* Cu4Ag4Al (space group Cm): SG4 (remark: doubtful: it includes the strain energy of another functional's geometry) heat of formation 0.02 eV/atom
* TiCl2I (space group Cmcm): DFT (LDA) (remark: doubtful: it includes the strain energy of another functional's geometry) heat of formation -1.87 eV/atom
* ZrSe₂I₂ (space group P-1, no. 2): rev-vdW-DF2 heat of formation -1.09 eV/atom
* Ba₄SbTe₂Cl (space group I4/mmm, no. 139): MACE-MPA-0 (machine-learned potential) heat of formation -1.73 eV/atom
* Sr2Cu2BiSb (space group C2/m): optB88-vdW (remark: doubtful: it includes the strain energy of another functional's geometry) heat of formation -0.69 eV/atom
* CsMgTlCl6 (space group P312): DFT (LDA) (remark: doubtful: it includes the strain energy of another functional's geometry) heat of formation -1.64 eV/atom
* pyrochlore Ta₂Cd₂O₇: MACE-MPA-0+D3(BJ) (machine-learned potential) heat of formation -2.44 eV/atom
* NiPdCa₃ (space group P2₁/m, no. 11): optPBE-vdW (remark: doubtful: it includes the strain energy of another functional's geometry) heat of formation -0.44 eV/atom
* NaKRb₂Cs₂As₂ (space group P3m1, no. 156): DFT-HSE06 heat of formation -0.33 eV/atom
* WHfN₂ (space group P-6, no. 174): DFT-r2SCAN heat of formation -1.20 eV/atom
* InGaO3 (space group Cmc21): r2SCAN+D3(BJ) heat of formation -1.94 eV/atom
* CaAu2GaGe (space group P4/nmm): r2SCAN+SOC heat of formation -0.56 eV/atom